Computed values

wurtzite gallium mononitride, Si-N pair (Si_Ga–Nᵢ), charge +1, spin 1/2, about Cs symmetry, nucleus: N with 1 N at 1.35 Å and 2 Ga at 1.90 Å, part of the defect and with the most spin; r2SCAN on HSE06 geometries; C_Q(¹⁴N) -3.49 MHz; Voronoi spin population of the atom 0.662 electrons
wurtzite AlN in P63mc, C on N's site next to Ge on Al's site, charge +1, spin 1/2, about Cs symmetry, nucleus: N with 4 Al at 1.86 to 1.91 Å, 3.15 Å from the atom with the most spin, mean of 2 alike; r2SCAN on HSE06 geometries (remark: the sign means little, as η is near 1); C_Q(¹⁴N) 0.18 MHz